DFT results

RPBE gives B diffusion along the Σ5 (310)[001] symmetric tilt grain boundary in bcc Mo (remark: the same calculation in r2SCAN missed its lab check) a segregation energy from its most stable site in bulk Mo (negative if bound) of -3.12 eV.